Cu2ZnPbSe4 (I-4) (at 4 GPa) was studied in PET-OMat-S (machine-learned potential), where its lowest ω_opt(Γ) (< 0 if imaginary) equals 52.04 cm^-1.
ordered FrTlI1.5Br0.5 (Pm, No. 6) (-1% uniaxial strain along [001]) was studied in DFT-r2SCAN, where its lowest ω_opt(Γ) (< 0 if imaginary) equals 10.61 cm^-1.
Al4FeTi3 (P4/mmm, No. 123) (on the lattice of Mn3FeAl4) was studied in DFT-HSE06 (remark: doubtful: it relaxed to a cell whose proportions differ from the given one's by over 8%), where its lowest ω_opt(Γ) (< 0 if imaginary) equals 119.0 cm^-1.
Within GFN1-xTB (tight binding), ZrMoS4 (Pm) (+3% biaxial strain in the (001) plane, other dimensions held) (remark: doubtful: it relaxed to a cell whose proportions differ from the given one's by over 8%) is found to have a lowest ω_opt(Γ) (< 0 if imaginary) of 93.70 cm^-1.
Within DFT-HSE06, Rb4H4TeS3 (Cm, No. 8) is found to have a lowest ω_opt(Γ) (< 0 if imaginary) of 32.67 cm^-1.
Nb5Hf (Cmmm, No. 65) was studied in DFT-HSE06, where its lowest ω_opt(Γ) (< 0 if imaginary) equals 78.59 cm^-1.
ordered Ga0.5Al1.5AsBi (P3m1, No. 156) was studied in DFT-HSE06, where its lowest ω_opt(Γ) (< 0 if imaginary) equals 32.76 cm^-1.
Within DFT-r2SCAN, PbTlYI6 (P312, No. 149) is found to have a lowest ω_opt(Γ) (< 0 if imaginary) of 11.08 cm^-1, an average ε∞ of 4.469, a mean long-wavelength refractive index of 2.114 and a birefringence (ne − no) of -0.107.
Within DFT-PBEsol, ordered Mg0.6Zn0.4Se (I-4m2, No. 119) (+3% uniaxial strain along [110]) is found to have a lowest ω_opt(Γ) (< 0 if imaginary) of 46.05 cm^-1, an average ε∞ of 5.699 and a mean long-wavelength refractive index of 2.387.
tetragonal WO3 (P4/ncc) (+3% uniaxial strain along [110], other dimensions held) was studied in DFT-PBEsol, where its lowest ω_opt(Γ) (< 0 if imaginary) equals -284.7 cm^-1.
Within DFT (LDA), GaLi3 (Fm-3m, No. 225) (-1.2% biaxial strain in the (110) plane) is found to have a lowest ω_opt(Γ) (< 0 if imaginary) of 225.1 cm^-1.
ZrAg3NaTe4 (P-43m, No. 215) was studied in MACE-MPA-0+D3(BJ) (machine-learned potential), where its lowest ω_opt(Γ) (< 0 if imaginary) equals 10.59 cm^-1.
TaS2H (R3m) was studied in MACE-MPA-0+D3(BJ) (machine-learned potential), where its lowest ω_opt(Γ) (< 0 if imaginary) equals 239.6 cm^-1.
SnBiAgS4 (Imma, No. 74) was studied in DFT-PBEsol, where its lowest ω_opt(Γ) (< 0 if imaginary) equals 35.34 cm^-1.
Mn5HgS2Te4 (P3m1) was studied in PET-OMat-S (machine-learned potential) (remark: not the ground state), where its lowest ω_opt(Γ) (< 0 if imaginary) equals 17.46 cm^-1.
Al3CoNb3Si2 (P-62m, No. 189) was studied in DFT-PBEsol, where its lowest ω_opt(Γ) (< 0 if imaginary) equals 162.6 cm^-1, its phonon-limited in-plane resistivity ρab at 300 K equals 55.35 micro-ohm cm, its phonon-limited electrical resistivity ρc at 300 K equals 32.03 micro-ohm cm, its electron-phonon coupling strength λ equals 0.246 and its electron MFP at 300 K equals 6.061 nm.
ordered AuAlSe0.5Te1.5 (P3m1, No. 156) was studied in r²SCAN+rVV10 (remark: doubtful: it relaxed to a cell whose proportions differ from the given one's by over 8%), where its lowest ω_opt(Γ) (< 0 if imaginary) equals 14.38 cm^-1.
PbCdSb2 (I-42d, No. 122) was studied in PET-OMAD-S (machine-learned potential), where its lowest ω_opt(Γ) (< 0 if imaginary) equals 28.89 cm^-1.
CsKS (F-43m) was studied in DFT-PBEsol, where its lowest ω_opt(Γ) (< 0 if imaginary) equals 89.89 cm^-1, its average ε∞ equals 3.420, its mean long-wavelength refractive index equals 1.849 and its birefringence (ne − no) equals 0.000.
SnMgO2 (I4mm, No. 107) (-0.5% biaxial strain in the (100) plane) was studied in DFT (LDA), where its lowest ω_opt(Γ) (< 0 if imaginary) equals 222.5 cm^-1.
Within DFT-PBEsol, SrRuCdH6 (Cm) (remark: doubtful: it relaxed to a cell whose proportions differ from the given one's by over 8%) is found to have a lowest ω_opt(Γ) (< 0 if imaginary) of 90.06 cm^-1, an average ε∞ of 5.560 and a mean long-wavelength refractive index of 2.358.
Within DFT-r2SCAN, Ru6WNbSi4 (I4/mmm, No. 139) (-0.5% uniaxial strain along [001]) is found to have a lowest ω_opt(Γ) (< 0 if imaginary) of 51.92 cm^-1.
Within DFT-r2SCAN, In5GaAs3PSb2 (P1) (+2.4% biaxial strain in the (010) plane) is found to have a lowest ω_opt(Γ) (< 0 if imaginary) of 44.12 cm^-1.
ordered Hg0.5Zn0.5S0.75Se0.25 (R3m, No. 160) was studied in DFT-PBEsol, where its lowest ω_opt(Γ) (< 0 if imaginary) equals 22.07 cm^-1, its lattice thermal conductivity at 300 K, averaged over x, y and z equals 1.584 W m⁻¹ K⁻¹, its lattice thermal conductivity perpendicular to the c axis at 300 K equals 1.992 W m⁻¹ K⁻¹ and its κl,avg (300 K, no isotope scattering) equals 1.611 W m⁻¹ K⁻¹.
CsGaCdBr6 (P312) (on the lattice of CsScCdBr6) was studied in DFT-HSE06, where its lowest ω_opt(Γ) (< 0 if imaginary) equals 33.98 cm^-1.
Within DFT-HSE06, Sn2ZrGeO8 (I-4, No. 82) is found to have a lowest ω_opt(Γ) (< 0 if imaginary) of 62.39 cm^-1.
Within DFT-HSE06, GaPtCoTi (I-4m2, No. 119) (at 4 GPa) is found to have a lowest ω_opt(Γ) (< 0 if imaginary) of 148.6 cm^-1.
ZnPt2ScLa (I-4m2, No. 119) (+3% biaxial strain in the (001) plane, other dimensions held) was studied in DFT-HSE06, where its lowest ω_opt(Γ) (< 0 if imaginary) equals 58.85 cm^-1.
LaAg5Ba2Se5S (Cm, No. 8) was studied in SevenNet-0 (machine-learned potential), where its lowest ω_opt(Γ) (< 0 if imaginary) equals 25.55 cm^-1.
AsSBr (P-1) (at 6 GPa) was studied in rVV10, where its lowest ω_opt(Γ) (< 0 if imaginary) equals 68.47 cm^-1.
GaAl2P3 (R3, No. 146) was studied in r²SCAN+D3(BJ), where its lowest ω_opt(Γ) (< 0 if imaginary) equals 97.93 cm^-1, its average ε∞ equals 7.974, its mean long-wavelength refractive index equals 2.824 and its birefringence (ne − no) equals 0.053.
Within DFT-r2SCAN, PtPbO4 (I4_1md, No. 109) is found to have a lowest ω_opt(Γ) (< 0 if imaginary) of -87.57 cm^-1.